## the third transition state in the aqueous cleavage of the Sc-N bond of Sc(OH)F(H2O)-NHSc(OH)2(H2O) (a cluster model of ScN) by HF2⁻, 3 further explicit waters, etchant at 1 mol/L, a path on which the metal first binds the new group; at this point: Sc-N breaks and H transfer
ωB97M-V/SMD//B3LYP-D4 results
WBI of the Sc–N bond to the leaving group: 0.20
IAO-derived charge of the scandium center: 1.40 e
IAO charge q(N) of the leaving atom: -0.97 e

## second activated complex formed as HF splits the scandium–nitrogen bond of ScCl2(H2O)-NHSc(OH)2(H2O) (a cluster mimicking ScN) in aqueous solution, 3 further explicit waters, etchant at 1 mol/L, a path on which the metal first binds the new group; at this point: Sc-N breaks and 2 H transfers
ωB97M-V/SMD//B3LYP-D4 results
WBI of the Sc–N bond to the leaving group: 0.25
IAO-derived charge of the scandium center: 1.19 e
IAO charge q(N) of the leaving atom: -0.95 e